DFT results

When Ir₆Zn₅Ge(010) surface (space group No. 65) (t_film = 6.4 Å) is calculated with r2SCAN+SOC (remark: doubtful: it includes the strain energy of another functional's geometry), the surface energy is 1.94 J/m2.
When MoCu(110) surface (space group No. 123) (t_film = 9.0 Å) is calculated with r2SCAN+SOC, the surface energy is 2.59 J/m2.
We ran MACE-MPA-0 (machine-learned potential) on M-fergusonite TbNbO₄(010) surface (t_film = 11.0 Å) and found that its surface energy is 1.04 J/m2.
We ran vdW-DF3-opt1 on V₃Ru(001) surface (space group No. 63) (t_film = 6.3 Å) (remark: doubtful: it includes the strain energy of another functional's geometry) and found that its surface energy is 3.20 J/m2.
When Mg₃SSe₂(100) surface (space group No. 71) (t_film = 9.5 Å) is calculated with DFT (r2SCAN), the surface energy is 0.91 J/m2.
We ran DFT (PBEsol) on the (0001) surface of D019 Co3Pt (space group P63/mmc) (6.1 Å film) and found that its surface energy is 2.34 J/m2.
We ran MS0 on NbAsO₅(100) surface (space group No. 85) (t_film = 6.6 Å) (remark: doubtful: it includes the strain energy of another functional's geometry) and found that its surface energy is 0.88 J/m2.
When FeIrPt₆(100) surface (space group No. 139) (t_film = 9.6 Å) is calculated with DFT (LDA) (remark: doubtful: it includes the strain energy of another functional's geometry), the surface energy is 2.90 J/m2.